(0 0 1)-oriented Ni3Si4 surface (C2/m), film thickness 17.9 Å / r²SCAN / E_surf: 1.64 J m⁻²